Si(110)/TaSi2 interface, with interfacial Sr / r²SCAN / interface energy 1.51 J/m²
Hf3Ag on amorphous Al2O3 / r²SCAN (remark: a learned potential made the glass; this method failed a lab check: effective work function on HfO₂) / effective work function 3.646 eV
a-SiO2 deposited on Ge(001), slab 2 of 3 / r2SCAN+rVV10 (remark: an idealized interface; not checked against measurements) / inverse interface capacitance with frozen ions 0.6 m²/F / added equivalent oxide thickness with frozen ions 0.2 Å
Co2Si(101) [Pnma] deposited on MgF2(110) [P4_2/mnm] / r2SCAN+rVV10 / shortest distance across 1.82 Å / interface dipole 0.41 eV